First-principles data

Calculations on cubic perovskite lead(II) titanate (starting symmetry: Pmmm) with PBE yield an energy relative to the P4mm structure of 41.07 meV/atom.
Calculations on lead(II) zirconate (space group #87) with PBEsol (remark: doubtful: it includes the strain energy of another functional's geometry) yield an energy relative to the P4mm structure of 61.16 meV/atom.
Calculations on cubic SrTiO3 (space group Pm-3m) (started as Pm-3m) with SevenNet-l3i5 (machine-learned potential) yield an energy relative to the P4mm structure of 1.18 meV/atom.
Calculations on orthorhombic perovskite barium metatitanate with PBE yield an energy relative to the P4mm structure of -2.45 meV/atom.
Calculations on the sodium bismuth oxide NaBiO2 (space group #11) with PBEsol (remark: doubtful: it includes the strain energy of another functional's geometry) yield an energy relative to the P4mm structure of -41.08 meV/atom.